| crystal | symmetry | method | remark | highest zone-center phonon [cm⁻¹] |
|---|---|---|---|---|
| MgZn$_2$In$_2$O$_6$ (magnesium zinc indium oxide) | R3m, no. 160 | MACE-MPA-0 (machine-learned potential) | without LO-TO splitting | 653 |
| V6IrAl | Pm-3 | PET-OMat-S (machine-learned potential) | without LO-TO splitting | 357 |